r²SCAN gives Mg6Ta10C15 in Im-3m a density of 9.92 g/cm³, an energy above competing phases of 113 meV/atom, a cohesive energy of 6.91 eV/atom and a states at Fermi level of 0.16 per eV per atom.
r²SCAN gives the (210) face of monoclinic CuAlGe2N4 in Pc, monoclinic (remark: may be polar) a surface energy of 1.89 J/m2.